Computed values

AlNiLa$_4$ (F-43m) was studied in r²SCAN, where its calculated density equals 6.21 g/cc, its cohesive energy per atom equals 4.26 eV/atom and its density of states at the Fermi level equals 0.959 per eV per atom. Within r²SCAN, ZnCu$_3$Ni$_9$V$_3$ (P2$_1$/m) is found to have a calculated density of 8.75 g/cc, a decomposition energy (negative if stable) of 29 meV atom⁻¹, a cohesive energy per atom of 4.47 eV/atom and a density of states at the Fermi level of 0.61 per eV per atom. AlCuSiTe$_4$ (I-4) was studied in r2SCAN+rVV10, where its calculated density equals 5.24 g/cc, its decomposition energy (negative if stable) equals 1 meV atom⁻¹ and its cohesive energy per atom equals 3.51 eV/atom. As measured, AlCuSiTe4 (tetragonal) has a density of 4.86 g/cm³ (calculated from X-ray cell). Within r2SCAN+rVV10, InBiSe$_3$ (R3m) is found to have a calculated density of 6.85 g/cc, a decomposition energy (negative if stable) of 4 meV atom⁻¹ and a cohesive energy per atom of 3.21 eV/atom. Within r2SCAN+rVV10, GaHf$_8$CsSi$_5$Te$_2$ (Amm2) is found to have a calculated density of 9.79 g/cc, a decomposition energy (negative if stable) of 96 meV atom⁻¹, a cohesive energy per atom of 5.90 eV/atom and a density of states at the Fermi level of 0.37 per eV per atom. Within r2SCAN+rVV10, Sb$_2$SiSe$_4$ (P4$_2$/m) is found to have a calculated density of 3.92 g/cc, a decomposition energy (negative if stable) of 74 meV atom⁻¹ and a cohesive energy per atom of 3.31 eV/atom. Within GGA-PBEsol, Ir$_3$Os$_5$Ta$_{24}$ (Im-3) is found to have a calculated density of 18.24 g/cc, a decomposition energy (negative if stable) of 0 meV atom⁻¹ and a density of states at the Fermi level of 0.57 per eV per atom. Ni$_2$Fe (P-3m1) was studied in r²SCAN, where its calculated density equals 8.75 g/cc, its decomposition energy (negative if stable) equals 103 meV atom⁻¹, its cohesive energy per atom equals 4.68 eV/atom and its density of states at the Fermi level equals 0.79 per eV per atom. In the lab, Ni2Fe (awaruite, Pm-3m) shows a density of 8.1 g/cm³ (natural mineral, specific gravity, minor Co, S and SiO2).